DFT results

When AlB2-type NbB2 (space group P6/mmm) is calculated with r2SCAN meta-GGA, the D_calc is 6.86 g/cm³, the energy relative to competing phases is 2 meV/atom, the cohesive energy per atom is 7.00 eV per atom and the N(E_F) is 0.33 per eV per atom. As measured, it has a density of 6.9 g/cm³ and a cohesive energy of 480.3 kcal/mol, or 6.943 eV per atom (derived from the formation enthalpy).
When Sr₂CuAsTe (space group P6₃/mmc, hexagonal) is calculated with r2SCAN meta-GGA, the D_calc is 5.27 g/cm³, the energy relative to competing phases is 50 meV/atom and the cohesive energy per atom is 3.86 eV per atom.
We ran r²SCAN+rVV10 on Sn₂Se₃ (space group R3̄m, rhombohedral) and found that its D_calc is 5.84 g/cm³, its energy relative to competing phases is 30 meV/atom, its cohesive energy per atom is 3.43 eV per atom and its N(E_F) is 0.16 per eV per atom.
We ran r²SCAN+rVV10 on PtBr₂F₂ (space group P2₁/c, monoclinic) and found that its D_calc is 6.63 g/cm³, its energy relative to competing phases is 36 meV/atom and its cohesive energy per atom is 3.05 eV per atom.
We ran r²SCAN+rVV10 on Hf₂ON₂ (space group P1, triclinic) and found that its D_calc is 10.56 g/cm³, its energy relative to competing phases is -6 meV/atom and its cohesive energy per atom is 7.69 eV per atom.
We ran DFT (PBEsol) on Mg₃HfPd₄Cd₂ (space group C2/m, monoclinic) and found that its D_calc is 8.70 g/cm³, its energy relative to competing phases is 12 meV/atom and its N(E_F) is 0.36 per eV per atom.
We ran r²SCAN0 on PtAl7F24 (space group P-1) and found that its D_calc is 3.80 g/cm³ and its energy relative to competing phases is 41 meV/atom.
When Ti3NbC3N (space group Pm-3m) is calculated with r2SCAN meta-GGA, the D_calc is 5.78 g/cm³, the energy relative to competing phases is 10 meV/atom, the cohesive energy per atom is 7.18 eV per atom and the N(E_F) is 0.31 per eV per atom.
We ran r2SCAN meta-GGA on SrH2Te2O8 (space group P21/c) and found that its D_calc is 4.95 g/cm³, its energy relative to competing phases is -3 meV/atom and its cohesive energy per atom is 4.04 eV per atom.
We ran r2SCAN meta-GGA on HfPdAu (space group P4/nmm, tetragonal) and found that its D_calc is 15.24 g/cm³, its energy relative to competing phases is 19 meV/atom, its cohesive energy per atom is 5.44 eV per atom and its N(E_F) is 0.31 per eV per atom.
We ran DFT (PBEsol) on MgPt₄Sn₇ (space group I4̄2m, tetragonal) and found that its D_calc is 10.36 g/cm³, its energy relative to competing phases is -1 meV/atom and its N(E_F) is 0.32 per eV per atom.
We ran r²SCAN+U on MnMo₂O₄ (space group Fd3̄m, cubic) and found that its D_calc is 5.88 g/cm³ and its energy relative to competing phases is -41 meV/atom.
We ran vdW-DF3-opt2 on Nb₂SiS₄F₃ (space group R3m, rhombohedral) and found that its D_calc is 3.36 g/cm³, its energy relative to competing phases is 56 meV/atom and its N(E_F) is 0.29 per eV per atom.
When Sc3Pd4Sn (space group Im-3m) is calculated with r2SCAN meta-GGA, the D_calc is 7.94 g/cm³, the cohesive energy per atom is 4.78 eV per atom and the N(E_F) is 0.579 per eV per atom.
When B2 TlBr is calculated with r²SCAN+rVV10, the D_calc is 7.68 g/cm³ and the cohesive energy per atom is 2.87 eV per atom. Experiment gives it a density of 7.5 g/cm³ (298 K) and a cohesive energy of 2.4 eV per atom.
We ran r2SCAN meta-GGA on Hf2Zr2Hg2C3 (space group R-3m) and found that its D_calc is 11.27 g/cm³, its energy relative to competing phases is -6 meV/atom, its cohesive energy per atom is 6.16 eV per atom and its N(E_F) is 0.28 per eV per atom.